[rev-vdW-DF2] cluster of 3 Ni atoms on the clean β-Si3N4(0001) surface, most stable structure located, not reacted with the substrate (remark: the same calculation in r2SCAN+rVV10 missed its lab check; a cluster changed between flat and heaped in this method; its magnetic state differs between methods; the surface is metastable, as it has a lower form): energy per atom to break the cluster up completely into isolated adatoms on the surface = 0.05 eV, energy required to detach a single atom from the cluster onto the bare surface as an isolated adatom = 0.08 eV, energy per atom relative to the bulk metal = 0.29 eV
[RPBE] Ta cluster with 5 atoms on Ru(0001), most stable structure located, not reacted with the substrate (remark: the same calculation in r2SCAN+rVV10 missed its lab check): energy per atom to break the cluster up completely into isolated adatoms on the surface = -0.11 eV, energy required to detach a single atom from the cluster onto the bare surface as an isolated adatom = -0.09 eV, energy per atom relative to the bulk metal = 0.38 eV, average binding energy per atom of the supported cluster, free-atom reference (positive = bound) = 7.10 eV, ΔE of fission into supported clusters of size 3 and 2 = -0.15 eV